{"compound": "tetragonal Cu₃PSe₂S₂", "space_group": "No. 113", "method": "r2SCAN meta-GGA", "bulk modulus B [GPa]": 79}
{"compound": "LiScTe2", "space_group": "P-3m1", "method": "r2SCAN meta-GGA", "formation enthalpy [eV/atom]": -1.40}
{"compound": "tetragonal Rb-In compound RbIn₃₁", "space_group": "No. 139", "system": "(201) slab", "method": "DFT (PBEsol)", "specific surface energy [J m⁻²]": 0.39}
{"compound": "trigonal ZnPa₂O₆ (zinc protactinium oxide)", "space_group": "No. 162", "method": "r2SCANh", "calculated minimum vertical gap between the valence and conduction bands [eV]": 4.25, "density [g/cm^3]": 8.20, "E_hull (compound itself excluded from the hull) [meV atom⁻¹]": 301}
{"compound": "M'-YTaO₄", "method": "HSE06 hybrid DFT", "remark": "without LO-TO splitting", "top zone-centre optical mode [1/cm]": 827, "experiment": "highest zone-centre phonon 818 cm⁻¹ (M' (modified monoclinic), powder, Raman-active modes only, Raman spectroscopy)"}
{"compound": "orthorhombic Ni₆B₅ (nickel boride)", "space_group": "No. 63", "method": "r2SCAN meta-GGA", "volume per atom [Å³/atom]": 8.2}
{"compound": "orthorhombic Mg₂HgTe₃ (magnesium mercury telluride)", "space_group": "No. 58", "method": "r2SCAN+rVV10", "G-modulus [GPa]": 12, "modulus of elasticity [GPa]": 31}
{"compound": "cubic MgRh₂S₄ (magnesium rhodium sulfide)", "space_group": "No. 227", "method": "r2SCAN+rVV10", "bulk modulus B [GPa]": 111}
{"compound": "LuGeSe3", "space_group": "P21/c", "system": "(101) surface", "method": "r2SCAN+D4", "remark": "may be polar", "specific surface energy [J m⁻²]": 0.25}
{"compound": "monoclinic BiAsO₃", "space_group": "No. 14", "method": "optB86b-vdW", "density [g/cm^3]": 7.32, "E_hull (compound itself excluded from the hull) [meV atom⁻¹]": -61}
{"compound": "tetragonal Sr₄Ni₃O₁₀ (strontium nickel oxide)", "space_group": "No. 139", "method": "r2SCAN meta-GGA", "volume per atom [Å³/atom]": 11.7}
{"compound": "tetragonal Tb-Ga compound Tb₄Ga₁₃", "space_group": "No. 123", "method": "r2SCAN meta-GGA", "lowest antisite pair formation energy [eV]": 1.79}